DFT results

With r2SCAN+D4, we obtain for O$_7$STe$_2$ (Pmn2$_1$) (remark: without LO-TO splitting) a highest-frequency Γ mode without LO–TO splitting of 1181 cm^-1.

With DFT (r2SCAN), we obtain for NNd (P6$_3$mc) (remark: without LO-TO splitting) a highest-frequency Γ mode without LO–TO splitting of 409 cm^-1.